First-principles data

At the r2SCAN level, the neutral point defect Va(Ga) in orthorhombic Sr5Ga2Sn in Fmmm, No. 69 (calculated in a cell of 32 atoms) shows a DOS within ~0.4 eV of EF of 0.733 states/eV per atom.